{"formula": "FeIBr5", "sg": "C2/c", "xc": "r2SCAN+U+rVV10", "Bader partial charge averaged over Fe sites [e]": 1.38, "Bader partial charge averaged over I sites [e]": 0.54, "Bader partial charge averaged over Br sites [e]": -0.38}
{"formula": "Ba1 La1 Pd1 Sr2", "sg": "#123", "xc": "r2SCAN meta-GGA", "Bader partial charge averaged over Ba sites [e]": 0.31, "Bader partial charge averaged over Sr sites [e]": 1.07, "Bader partial charge averaged over La sites [e]": -0.02, "Bader partial charge averaged over Pd sites [e]": -2.42}
{"formula": "Al2 Au4 Mg1 Sc1", "sg": "#166", "xc": "r2SCAN meta-GGA", "Bader partial charge averaged over Sc sites [e]": 1.65, "Bader partial charge averaged over Mg sites [e]": 1.65, "Bader partial charge averaged over Au sites [e]": -1.58, "Bader partial charge averaged over Al sites [e]": 1.51}
{"formula": "Cu1 Ir2 Y3", "sg": "#62", "xc": "r2SCAN meta-GGA", "Bader partial charge averaged over Y sites [e]": 1.63, "Bader partial charge averaged over Ir sites [e]": -2.18, "Bader partial charge averaged over Cu sites [e]": -0.53}
{"formula": "KYCuS3", "sg": "P21/m", "xc": "r2SCAN+rVV10", "Bader partial charge averaged over K sites [e]": 0.83, "Bader partial charge averaged over Y sites [e]": 2.01, "Bader partial charge averaged over Cu sites [e]": 0.59, "Bader partial charge averaged over S sites [e]": -1.14}
{"formula": "Ac1 Co1 O4 Rb1", "sg": "#11", "xc": "r2SCAN+U", "Bader partial charge averaged over Rb sites [e]": 0.87, "Bader partial charge averaged over Co sites [e]": 1.64, "Bader partial charge averaged over Ac sites [e]": 2.29, "Bader partial charge averaged over O sites [e]": -1.20}
{"formula": "As6 Ba2 O11", "sg": "#2", "xc": "r2SCAN meta-GGA", "Bader partial charge averaged over Ba sites [e]": 1.69, "Bader partial charge averaged over As sites [e]": 1.74, "Bader partial charge averaged over O sites [e]": -1.25}
{"formula": "Cu1 La1 Pt1 Y1", "sg": "#38", "xc": "r2SCAN meta-GGA", "Bader partial charge averaged over La sites [e]": 1.34, "Bader partial charge averaged over Y sites [e]": 1.64, "Bader partial charge averaged over Pt sites [e]": -1.91, "Bader partial charge averaged over Cu sites [e]": -1.06}
{"formula": "Ir1 Nb6 Rh5", "sg": "#71", "xc": "r2SCAN meta-GGA", "Bader partial charge averaged over Nb sites [e]": 1.07, "Bader partial charge averaged over Rh sites [e]": -1.00, "Bader partial charge averaged over Ir sites [e]": -1.40}
{"formula": "calcium subnitride", "sg": "#166", "xc": "r2SCAN+rVV10", "Bader partial charge averaged over Ca sites [e]": 1.04, "Bader partial charge averaged over N sites [e]": -2.07}
{"formula": "Ta3Fe8Pt", "sg": "R3m", "xc": "r2SCAN meta-GGA", "Bader partial charge averaged over Ta sites [e]": 1.05, "Bader partial charge averaged over Fe sites [e]": -0.24, "Bader partial charge averaged over Pt sites [e]": -1.19}
{"formula": "Al2 Ba1 Ir1", "sg": "#63", "xc": "r2SCAN meta-GGA", "Bader partial charge averaged over Ba sites [e]": 1.18, "Bader partial charge averaged over Ir sites [e]": -4.03, "Bader partial charge averaged over Al sites [e]": 1.43}
{"formula": "Mo1 Rh1 Ta2", "sg": "#123", "xc": "r2SCAN meta-GGA", "Bader partial charge averaged over Ta sites [e]": 0.93, "Bader partial charge averaged over Mo sites [e]": -0.56, "Bader partial charge averaged over Rh sites [e]": -1.30}
{"formula": "Ba2MgPt4Sb3", "sg": "P-4m2", "xc": "r2SCAN meta-GGA", "Bader partial charge averaged over Ba sites [e]": 1.29, "Bader partial charge averaged over Mg sites [e]": 1.53, "Bader partial charge averaged over Pt sites [e]": -1.22, "Bader partial charge averaged over Sb sites [e]": 0.25}
{"formula": "Au1 Cu12 Pd3", "sg": "#123", "xc": "r2SCAN meta-GGA", "Bader partial charge averaged over Pd sites [e]": -0.40, "Bader partial charge averaged over Cu sites [e]": 0.15, "Bader partial charge averaged over Au sites [e]": -0.57}
{"formula": "C16H12Cl3NO3", "sg": "#2", "xc": "r2SCAN+rVV10", "Bader partial charge averaged over C sites [e]": 0.27, "Bader partial charge averaged over H sites [e]": 0.09, "Bader partial charge averaged over O sites [e]": -1.20, "Bader partial charge averaged over N sites [e]": -1.28, "Bader partial charge averaged over Cl sites [e]": -0.17}
{"formula": "La3Zn4Ge2", "sg": "C2/m", "xc": "r2SCAN meta-GGA", "Bader partial charge averaged over La sites [e]": 1.47, "Bader partial charge averaged over Zn sites [e]": -0.46, "Bader partial charge averaged over Ge sites [e]": -1.29}
{"formula": "Cu4 Ga3 Sn1 Y2", "sg": "#115", "xc": "r2SCAN meta-GGA", "Bader partial charge averaged over Y sites [e]": 1.72, "Bader partial charge averaged over Cu sites [e]": -0.59, "Bader partial charge averaged over Ga sites [e]": -0.31, "Bader partial charge averaged over Sn sites [e]": -0.17}
{"formula": "Pd6 Sc1 Sn2", "sg": "#12", "xc": "r2SCAN meta-GGA", "Bader partial charge averaged over Sc sites [e]": 1.61, "Bader partial charge averaged over Pd sites [e]": -0.46, "Bader partial charge averaged over Sn sites [e]": 0.56}
{"formula": "Co2 Ni1 Rh3", "sg": "#65", "xc": "r2SCAN meta-GGA", "Bader partial charge averaged over Co sites [e]": 0.39, "Bader partial charge averaged over Ni sites [e]": 0.16, "Bader partial charge averaged over Rh sites [e]": -0.31}
{"formula": "S2 Sr1 Te1", "sg": "#15", "xc": "r2SCAN+rVV10", "Bader partial charge averaged over Sr sites [e]": 1.55, "Bader partial charge averaged over Te sites [e]": 0.47, "Bader partial charge averaged over S sites [e]": -1.01}
{"formula": "antimonic oxide", "sg": "#65", "xc": "r2SCAN meta-GGA", "Bader partial charge averaged over Sb sites [e]": 3.23, "Bader partial charge averaged over O sites [e]": -1.29}
{"formula": "Ag1 As1 Sr1", "sg": "#194", "xc": "r2SCAN meta-GGA", "Bader partial charge averaged over Sr sites [e]": 1.45, "Bader partial charge averaged over Ag sites [e]": -0.26, "Bader partial charge averaged over As sites [e]": -1.19}
{"formula": "Co1 Cu1 O3", "sg": "#148", "xc": "r2SCAN+U", "Bader partial charge averaged over Cu sites [e]": 1.41, "Bader partial charge averaged over Co sites [e]": 1.57, "Bader partial charge averaged over O sites [e]": -0.99}